Simulation summary

Task: estimate the rev-vdW-DF2 result for a nanosheet of 2H-WTe2 (2-layer).
Answer: IP 4.87 eV

Task: estimate the PBE+D3 result for the (11-20) Cd2SnSe2Te surface (P-3m1) (slab thickness = 4.2 Å).
Answer: IP 5.25 eV

Task: estimate the DFT-PBE result for a sheet of Hf3SeS5 (P31m) (2 layers) (remark: doubtful).
Answer: IP 6.30 eV

Q: What does DFT-PBEsol give for the (100) Sc2S2Se surface (I-4m2) (slab thickness = 7.6 Å)?
A: The IP is 5.78 eV.

Task: estimate the PBE+D3 result for a nanosheet of indium gallium sulfide InGaS2 (R3m) (2-layer) (remark: doubtful).
Answer: IP 5.73 eV

Q: What does PBE+D3 give for the (010) surface of cadmium mercury zinc sulfide CdHgZn2S4 (Cm) (slab thickness = 5.9 Å)?
A: The IP is 6.00 eV.

Q: What does PBE+D3 give for a sheet of Sb2S3 (R-3m) (3 layers)?
A: The IP is 5.38 eV.

Task: estimate the SCAN result for a nanosheet of 4H-SnS2 (P63mc) (2-layer).
Answer: IP 7.04 eV
Experiment gives SnS2 (P-3m1) an ionisation energy of 6.44 eV (single crystal, 300 K, slight surface contamination, possible band bending, XPS).